scandium trialuminide (No. 221), freestanding 0.72-nm-thick (110)-oriented thin film, 5 atomic layers thick, Al-terminated top and bottom, top side covered with 4.2 ordered H adatoms per nm² by PBEsol on rescaled r²SCAN geometries (remark: this method missed its lab check on elements' work functions) -> work function Φ averaged over both faces 4.11 eV